(1 0 0)-oriented LuPSe surface (space group Pnma) by r2SCAN => surface energy 0.25 J/m2
FeTa2S6 (space group Cm), (11-2) surface, no spin by r²SCAN+rVV10 (remark: may be polar) => surface energy 0.89 J/m2
(1 2 -1)-oriented Sc8YLa7O24 surface (space group Cm) by r2SCAN => surface energy 1.28 J/m2
(0 0 1)-oriented ThCr2Si2-type Ir2YSi2 surface by PBEsol => surface energy 1.77 J/m2
(0 0 1)-oriented Ga4Au4Ca3 surface (space group Immm) by r2SCAN => surface energy 0.86 J/m2
(11-20)-oriented AlBe3Nb2 surface (space group P63/mmc) by r2SCAN => surface energy 2.58 J/m2
(10-12)-oriented HgSb2O6 surface (space group P-31m) by r2SCAN => surface energy 0.96 J/m2
BaSc2(SeO3)4 (space group P-1), (010) surface by r2SCAN => surface energy 0.41 J/m2
ZnSiBiSb (space group R3m), (01-12) surface by r²SCAN+rVV10 (remark: perhaps lowered by a distortion) => surface energy 0.48 J/m2
(2 1 1)-oriented Pb2GaSb surface (space group I-42d) by r²SCAN+rVV10 => surface energy 0.53 J/m2
(1 1 -1)-oriented CaS2O7 surface (space group P21/c) by r2SCAN => surface energy 0.40 J/m2
(0 1 0)-oriented Ba3SeO6 surface (space group C2/m) by r2SCAN => surface energy 0.64 J/m2
(12-32)-oriented MnV3Ta2 surface (space group R-3m), no spin by PBEsol => surface energy 3.49 J/m2
Li3GdSb2 (space group P-3m1), (01-11) surface by r2SCAN => surface energy 0.56 J/m2
(2 0 1)-oriented In23Se28 surface (space group Cm) by r²SCAN+rVV10 => surface energy 0.40 J/m2
(1 0 3)-oriented Cu6ZrSi2 surface (space group P4/mmm) by r2SCAN => surface energy 1.60 J/m2